First-principles data

Within r2SCAN meta-GGA, KIF2 (#194) (biaxially strained by +1.5% in the (10-10) plane) is found to have a lowest optical phonon at the zone centre (negative if imaginary) of -32.68 cm⁻¹.
NbYO4 (#13) (+1.2% [100] uniaxial strain) was studied in r2SCAN meta-GGA, where its lowest optical phonon at the zone centre (negative if imaginary) equals 141.1 cm⁻¹.
InCuAg (#107) (biaxially strained by -1.5% in the (100) plane) was studied in PET-MAD-S 1.6 (machine-learned potential), where its lowest optical phonon at the zone centre (negative if imaginary) equals 109.4 cm⁻¹.
Within r2SCAN meta-GGA, CoCaAgH6 (#216) (remark: doubtful: two programs disagree under PBEsol) is found to have a lowest optical phonon at the zone centre (negative if imaginary) of 82.76 cm⁻¹.
AuKSe2 (#127) (biaxially strained by -1% in the (100) plane) was studied in HISS, where its lowest optical phonon at the zone centre (negative if imaginary) equals 16.85 cm⁻¹.
InWO4 (#65) (biaxially strained by +2% in the (001) plane) was studied in PET-MAD-S 1.6 (machine-learned potential), where its lowest optical phonon at the zone centre (negative if imaginary) equals 121.0 cm⁻¹.
Within r2SCAN meta-GGA, CdZn3Be2Se2Te4 (#5) is found to have a lowest optical phonon at the zone centre (negative if imaginary) of 46.52 cm⁻¹.
YPd3Al2 (P6/mmm) was studied in HSE06 hybrid DFT, where its lowest optical phonon at the zone centre (negative if imaginary) equals -32.26 cm⁻¹.
CdCsP (#187) was studied in DFT-LDA, where its lowest optical phonon at the zone centre (negative if imaginary) equals 68.87 cm⁻¹.
NaAuS3 (C2/c) was studied in PET-OMat-S (machine-learned potential), where its lowest optical phonon at the zone centre (negative if imaginary) equals -29.07 cm⁻¹.
TaZr2CN2 (Imm2) was studied in PET-OMAD-S (machine-learned potential), where its lowest optical phonon at the zone centre (negative if imaginary) equals 138.4 cm⁻¹.
Within DFT (PBEsol), PbPt4Ti4Si3 (#121) is found to have a lowest optical phonon at the zone centre (negative if imaginary) of 93.46 cm⁻¹.
Y4GaN5 (#44) was studied in PET-OMat-S+D3(BJ) (machine-learned potential), where its lowest optical phonon at the zone centre (negative if imaginary) equals 78.82 cm⁻¹.
Within DFT (PBEsol), Mg2Zn2STe3 (Pmm2) is found to have a lowest optical phonon at the zone centre (negative if imaginary) of 41.02 cm⁻¹.
ZnNaRb2F6 (#225) was studied in r2SCAN meta-GGA, where its lowest optical phonon at the zone centre (negative if imaginary) equals 93.45 cm⁻¹.
Within DFT (PBEsol), BiYNa2Se4 (#10) (keeping the Na2AcBiSe4 lattice) is found to have a lowest optical phonon at the zone centre (negative if imaginary) of 44.15 cm⁻¹.